Calculated properties

* antipolar orthorhombic ZrO2 (Pbca) with 3.12% of the cations replaced by Ga and 1.56% of the anions by F, relaxed lattice parameters and positions (zero stress), one Zr31GaO63F SQS, no configurational averaging: HSE06 on r2SCAN+rVV10 geometries (remark: not checked against measurements) calculated band gap (counting any defect levels) 5.4 eV
* self-standing TiO2(001) film of 6 cationic layers derived from the bulk brookite structure, indexing cell 9.2 Å × 5.4 Å × 5.1 Å, H2O uptake of 1 per 50 Å² per side: LDA on r2SCAN+rVV10 geometries (remark: not checked against measurements; these methods wrongly put other TiO2 phases below rutile) energy relative to the bulk rutile (P42/mnm) phase and free H2O at 0 K 166.2 meV per cation, energy of the crystal that it was cut from relative to the bulk rutile (P42/mnm) phase -31.7 meV per cation
* a-SiO2 slab with 4.1 surface OH per nm², reaction O-H* + Ru(EtCp)2 → O-Ru(EtCp)* + EtCpH (Ru(EtCp)2 = bis(ethylcyclopentadienyl)ruthenium) at a full inhibitor layer of 1,3-diisopropylimidazol-2-ylidene (bound by IiPr + H* → C9H17N2*; 0.7 per nm²), 1.45 nm² slab cell, gas phase at 10 Pa: transition-state theory on r2SCAN+rVV10 (remark: not checked against measurements; one patch of a glass that a learned potential made; the slab has a lower form; with estimated vibrations) Arrhenius activation energy of the reaction from the adsorbed state (250 °C) 1.74 eV, log10 of the prefactor of the reaction from the adsorbed state in s⁻¹ (250 °C) 13.3, log10 of the rate constant of the reaction from the adsorbed state in s⁻¹ (250 °C) -3.4, log10 of the reverse rate constant in s⁻¹ (250 °C) 6.2, Arrhenius activation energy of desorption of the gaseous product (250 °C) 1.78 eV, log10 of the prefactor of desorption of the gaseous product in s⁻¹ (250 °C) 15.5
* HfO2(-111) (monoclinic, hydroxylated, terminal OH 2.3/nm², bridging OH 2.3/nm²), band of the Hf-O stretch of OH bonded to Hf (one mode per cell) at the reacting site after the step O-H* + HfI4 → O-HfI3* + HI, slab model with a cell area of 1.3 nm²: r2SCAN+rVV10 (remark: such values missed their lab check in r2SCAN+rVV10; the product may have lower forms) harmonic wavenumber 597 cm-1, harmonic wavenumber with D in place of H 589 cm-1
* Si, nitrogen interstitial defect (N_i), overall spin moment 1 μB when the defect charge is 0, 0 μB when it is -1, metastable arrangement when it is -1: DD-r2SCAN mass-weighted displacement ΔQ between the charge states (0/-1) 2.35 amu^½ Å, largest displacement of an atom between the charge states (0/-1) 0.28 Å
* gas-phase abstraction Ru(C2H5)Cp(CO)2 + Cl → Ru(C2H4)Cp(CO)2 + HCl: r2SCAN-D4//ωB97X-D3(BJ) (remark: the same calculation in ωB97M-V missed its lab check on transition metals' reaction enthalpies) reaction enthalpy at 298 K -68.6 kJ/mol
* single Cd adatom on a free-standing pristine 1H-WS2 monolayer: RPBE on r2SCAN+rVV10 geometries (remark: the same calculation in r2SCAN+rVV10 missed its lab check) binding energy (at its deepest site, against the free atom, positive if bound) -0.15 eV, energy relative to the free atom (at the transition state for passing through) 9.85 eV
* gaseous Mo(CO)5(PH3), name: pentacarbonyl(phosphine)molybdenum: ωB97M-V//ωB97X-D3(BJ) (remark: the ion is at best metastable) change in the anion's energy on relaxing from the neutral's geometry -0.15 eV
* Ru(0001) precovered with one monolayer of H in threefold fcc hollows, reaction SiMe3(NMe2) → C5H14NSi* + H* (by C-H scission; SiMe3(NMe2) = (dimethylamino)trimethylsilane), 1.01 nm² slab cell, gas phase at 10 Pa: transition-state theory on optB88-vdW//r2SCAN+rVV10 (remark: r2SCAN+rVV10 missed its lab check on sticking probabilities; a structure isn't fully relaxed; another reaction may be faster; the saddle may be that of another motion) Arrhenius activation energy of the reaction from the adsorbed state (250 °C) 1.32 eV, log10 of the rate constant of the reaction from the adsorbed state in s⁻¹ (250 °C) -0.7, log10 of the reverse rate constant in s⁻¹ (250 °C) 10.3, log10 of the reaction probability per collision (250 °C) -11.1
* silicon dangling bond with two Si neighbors and one O neighbor, near the interface between Si(001) and HfO2, 0.4 Å into the Si from interface 1, the upper (001) face of Si against HfO2, total charge 0, reaction: Si• + HF → Si-F + H: r2SCAN meta-GGA (remark: one path at one site in one model; the released atom ends up bonded, not free; an end point may not be fully relaxed; the reactants have a lower arrangement; not checked against measurements) reaction energy (final less initial state) -1.11 eV
* dipolar dissociation (DD) channel e⁻ + MoO2(OH) → [OH]⁻ + [MoO2]⁺ + e⁻ (gas phase): ωB97M-V//ωB97X-D3(BJ) (remark: not checked against measurements) thermochemical threshold energy at 0 K 11.78 eV
* the aqueous cleavage of the Ga-O bond of Ga(OH)F(H2O)-OGa(OH)2(H2O) (a cluster model of Ga2O3) by water, 3 further explicit waters, in pure water, hydrolysis: B3LYP-D4/C-PCM (remark: this method missed its lab check; the metal has fewer neighbors than in many solids, so may react far more easily than its film; the metal may hold too few waters; ωB97M-V's barriers on metals are below measured ones; forms with a further bridge, which can be much lower, were left out) Gibbs energy rise at 25 °C (between the two points that set ωB97M-V's barrier) 35.9 kJ/mol
* Ga2O3 in the amorphous phase, O atom (bonded to 3 Ga; 3.08 Å from the defect) at an O vacancy (charge 0; the missing O was bonded to 3 Ga; nearest metals Ga at 1.3 Å, Ga at 1.7 Å, Ga at 2.4 Å, Ga at 3.3 Å and Ga at 3.7 Å): LAK on r2SCAN geometries (remark: such values missed their lab check; a learned potential made the glass) quadrupole coupling C_Q of ¹⁷O 5.99 MHz
* amorphous 2:3:1 indium-gallium-zinc oxide, O atom (bonded to 3 Ga; 2.63 Å from the defect) at an O vacancy holding two H (charge 0; as two H on metals; the missing O was bonded to 1 In and 2 Ga; nearest metals Ga at 1.8 Å, In at 2.1 Å, Ga at 2.5 Å, Zn at 3.3 Å and Ga at 3.4 Å): HSE06 on r2SCAN geometries (remark: such values missed their lab check; a learned potential made the glass) quadrupole coupling C_Q of ¹⁷O 4.49 MHz
* MoSi2 (molybdenum silicide) in I4/mmm, no. 139: RPBE on rescaled r2SCAN geometries (remark: not checked against measurements) bulk ballistic conductance per area at 300 K (along [100]) 0.112 ×10¹⁵ S/m²
* perovskite phase of SrCeO3, Pnma, cell relaxed at zero pressure, pseudocubic frame with a ≤ b ≤ c: DFT (PBEsol) (remark: the same calculation in r2SCAN+rVV10 missed its lab check) soft-mode frequency along a 72 cm-1, soft-mode frequency along b 133 cm-1, soft-mode frequency along c 133 cm-1, soft-mode share of the ionic permittivity along a 0.42, soft-mode share of the ionic permittivity along b 0.11, soft-mode share of the ionic permittivity along c 0.11
* Hf2Si2O5N2 glass, reaction Si-O + H2O → Si-OH + H-O of one molecule with one Si-O bond, at one 1.62 Å bond picked for a low transition state and for a low product, with the attacked Si bonded to 3 O and 1 N, and the leaving O to 2 Si at an angle of 132° to the bond, in the product: r2SCAN+rVV10 (remark: a learned potential made the glass; other bonds change too) Bader charge of the attacked Si 3.20 e, Bader charge of the leaving O -1.50 e, Bader charge of the molecule's O -1.50 e, Bader charge of the transferred H 0.69 e
* Al,F-codoped polar orthorhombic HfO2 (Pca2₁) with Al on 3.12% of cation sites and F on 1.56% of anion sites, relaxed lattice parameters and positions (zero stress), one Hf31AlO63F SQS, no configurational averaging: r2SCAN+rVV10 (remark: not checked against measurements) mean optical permittivity 4.66
* SiO2 on the polar planes of SiC (4H polytype), C atom (bonded to 1 C at 1.36 Å and 2 Si at 1.78 to 1.79 Å; bonded to the added C; 5.3 Å into the 4H-SiC from the interface at the C face (000-1) of 4H-SiC) at interstitial C (charge 0; spin moment 2 μB; 6.1 Å into the 4H-SiC from the interface at the C face (000-1) of 4H-SiC) in a stack: HSE06 hybrid DFT (remark: one small model of the interface) intrinsic-atomic-orbital (IAO) charge of C (ground state) -0.61 e
* NiSi2 (nickel silicide) in Fm-3m, no. 225, unsupported 0.62-nm-thick nanosheet with (111) faces, made, conduction along [1-21] at 300 K, slab of 6 atomic layers cleaved to leave Si 0.78 Å above the underlying Ni plane on each face, ordered array of 8 O adatoms per nm² on the upper face: RPBE on rescaled r2SCAN geometries (remark: not checked against measurements) ballistic conductance per width 3.27 G₀/nm, ballistic conductance per cross-sectional area 0.400 ×10¹⁵ S/m², ratio to the bulk's ballistic conductance per area 0.645, ratio to the bulk's conductivity (at the same constant relaxation time) 0.450
* a free-standing (0001) film of 9 cation layers cut from layered hexagonal (P63/mmc) AlN, indexed on a 3.3 × 3.3 × 4.1 Å cell, bare: one-shot HSE06 on r2SCAN+rVV10 orbitals and geometries (remark: not checked against measurements; the k-mesh can miss a band edge) electron affinity (from the bulk band edge, mean of both faces) 0.86 eV
* formation of Ta(HF)(NH)F* from Ta(NH2)F2* on the N-terminated (10-11) facet of ε-phase TaN: rev-vdW-DF2 N-H distance in the transition state (breaking bond) 1.48 Å, F-H distance in the transition state (forming bond) 1.07 Å, magnitude of the transition state's imaginary frequency (rigid slab) 405 cm-1, net Bader charge on the adsorbate in the transition state 0.22 e, zero-point correction to the forward barrier -0.15 eV
* amorphous InGaZnO4 surface with OH at an areal density of 6.9 nm⁻², surface Zn atom (bonded to 3 O, and to N of the adsorbate; 1.0 Å below the adsorbate-free surface's top heavy atom) beside intact adsorbed SiMe2(NMe2)2, at a coverage of 0.86/nm²: PBEsol ΔSCF on r2SCAN+rVV10 geometries (remark: its lab check passed, but had no case like this; one small patch, and a learned potential made the glass; the surface is metastable, as it has a lower form; its calibration, in a metal, may not carry over; a bond of the surface opens) core-level Zn 2p3/2 binding energy (from the vacuum level of the adsorbate-free surface, calibrated to one measured line) 1025.72 eV
* the reaction MoO* → Mo* + O* on Mo(321): r2SCAN+rVV10//rev-vdW-DF2 (remark: the same calculation in rev-vdW-DF2 missed its lab check) activation barrier from the adsorbed reactant 0.62 eV
* single Ir adatom at a close-packed step of W(110): r2SCAN+rVV10 (remark: the slab's magnetism may be an artefact) energy at the step's foot relative to the terrace -0.204 eV
* 4H-SiC in P63mc, no. 186, fluorine atom occupying a carbon lattice site (F_C), at the 2b position with 4 silicon neighbors averaging 1.88 Å away, atoms exchanged with the elements in their pure form: rev-vdW-DF2 with HSE06 band edges (remark: not checked against measurements) formation energy with Fermi level in mid gap 1.02 eV, most stable charge with Fermi level in mid gap 1 e
* B in place of one Cu atom in the top plane of the Cu(110) surface: r2SCAN+rVV10 on rescaled rev-vdW-DF2 geometries (remark: the same calculation in rev-vdW-DF2 missed its lab check on pure metals) substitution energy (B taken from gaseous BH3 minus 3/2 H2, Cu returned to solid Cu) -0.06 eV
* tetragonal polymorph of HfO2 (P42/nmc) with cerium replacing 6.25% of the host cations, -1% biaxial strain relative to the polar phase's (001) plane, lowest-energy orientation for this phase, one Hf30Ce2O64 SQS cell: r2SCAN meta-GGA (remark: not checked against measurements) calculated band gap (counting any defect levels) 2.7 eV
* cluster of 6 Ru atoms on a 1L h-BN sheet, minimum-energy surface-parallel geometry: r2SCAN+rVV10 shortest Ru-Ru distance within the cluster 2.26 Å, shortest distance to a surface N atom 2.15 Å, net Bader charge on the cluster 0.46 e, net Hirshfeld spin moment on the cluster 0.1 μB, adhesion energy against the free cluster frozen in this shape (positive if bound) 1.09 eV
* gas-phase dissociation NbEtCl4⁺ → NbCl4⁺ + C2H5: ωB97M-V//ωB97X-D3(BJ) (remark: not checked against measurements) dissociation energy at 0 K 0.66 eV
* ClNO → NO + Cl (gas phase): r2SCAN-D4//ωB97X-D3(BJ) (remark: not checked against measurements) bond dissociation energy at 0 K 1.90 eV
* alpha-AlF3 in R-3c, interstitial Si: r2SCAN with HSE06 band edges (remark: a lower state may be missing; the host's gap may be too narrow) transition level above valence band (0/-1) 8.63 eV, transition level below conduction band (0/-1) 1.89 eV, transition level above valence band (-1/-2) 9.55 eV, transition level below conduction band (-1/-2) 0.97 eV